DFT results

Task: estimate the ωB97X-D3(BJ) result for gaseous Htfac (name: trifluoroacetylacetone (enol)).
Answer: stockholder (Hirshfeld) charge on the O atom that carries no H -0.23 e